DFT results

Crystal & Symmetry & Functional & Polycrystalline transverse sound velocity [km s⁻¹] & Debye temperature from elastic constants [K] & measured \\
\hline
KGaSn & P63/mmc & BEEF-vdW & 2.000 & 200.5 & - \\
SnHg2GeAsP3 & P1 & PET-MAD-S 1.6 (machine-learned potential) & 2.169 & 248.0 & - \\
Ge2Sn3 & Imma & DFT (PBEsol) & 2.152 & 230.0 & - \\
Mg3HgSeTe3 & Amm2 & DFT (PBEsol) & 1.620 & 171.4 & - \\
GaCd2NaSe3S & Cm & PET-MAD-S 1.6 (machine-learned potential) & 1.694 & 189.7 & - \\
Ba2ZnCuP2 & P-6m2 & HSE06 hybrid DFT & 2.717 & 309.3 & - \\
Cd2Rb2F4BrCl & I4mm & PET-MAD-S 1.6 (machine-learned potential) & 1.280 & 150.1 & - \\
TiFe & R-3m & DFT (PBEsol) & 3.839 & 551.5 & TiFe (CsCl type, Pm-3m): Debye temperature = 529 K (Mossbauer lattice temperature from 78-295 K slope, bare Fe atom mass assumed, 57Fe Mossbauer recoil-free fraction) \\